[derived from a search for surface states (r²SCAN+rVV10)] Al2GeTe in I-42d (remark: may differ on a face or cut of like energy): share of the crystal's semilocal gap that the face keeps = 65 %
[derived from a search for surface states (r²SCAN)] SrDyCuSe3 in Pnma (remark: 4f levels left out): share of the crystal's semilocal gap that the face keeps = 51 %
[derived from a search for surface states (r²SCAN)] Ag2GeS3 in Cmc2_1: share of the crystal's semilocal gap that the face keeps = 100 %
[derived from a search for surface states (r²SCAN)] wurtzite gallium arsenide (remark: may differ on a face or cut of like energy): share of the crystal's semilocal gap that the face keeps = 100 %
[derived from a search for surface states (r²SCAN)] MgZnO2 in Pna2_1 (remark: may differ on a face or cut of like energy): share of the crystal's semilocal gap that the face keeps = 84 %
[derived from a search for surface states (r²SCAN+rVV10)] BiGaTe in Pnma (remark: may differ on a face or cut of like energy): share of the crystal's semilocal gap that the face keeps = 100 %
[derived from a search for surface states (r²SCAN+rVV10)] Ag2Ga2Te3Se in C2 (remark: may differ on a face or cut of like energy): share of the crystal's semilocal gap that the face keeps = 100 %
[derived from a search for surface states (r²SCAN)] Ti4Sb2O11 in C2/c (remark: may differ on a face or cut of like energy): share of the crystal's semilocal gap that the face keeps = 92 %
[derived from a search for surface states (r²SCAN)] double perovskite Sr2ZnUO6 (remark: may differ on a face or cut of like energy): share of the crystal's semilocal gap that the face keeps = 81 %
[derived from a search for surface states (r²SCAN)] Zn2TaN3 in Cmc2_1: share of the crystal's semilocal gap that the face keeps = 94 %
[derived from a search for surface states (r²SCAN)] Ag2BeGeSe4 in I-4 (remark: may differ on a face or cut of like energy; a learned potential puts a cut that couldn't be used 0.08 J/m² lower): share of the crystal's semilocal gap that the face keeps = 61 %
[derived from a search for surface states (r²SCAN)] CaTi2SnO6 in Amm2 (remark: may differ on a face or cut of like energy): share of the crystal's semilocal gap that the face keeps = 100 %
[derived from a search for surface states (r²SCAN)] Ba8Ti3Nb4O24 in P-3m1 (remark: the crystal distorts in a learned potential): share of the crystal's semilocal gap that the face keeps = 99 %
[derived from a search for surface states (r²SCAN)] arsenopyrite-type FeSbS (remark: may differ on a face or cut of like energy): share of the crystal's semilocal gap that the face keeps = 25 %
[derived from a search for surface states (r²SCAN+rVV10)] HgZn4S5 in R3m: share of the crystal's semilocal gap that the face keeps = 100 %
[derived from a search for surface states (r²SCAN+rVV10)] Cd4Te3Se in Pmm2 (remark: may differ on a face or cut of like energy): share of the crystal's semilocal gap that the face keeps = 100 %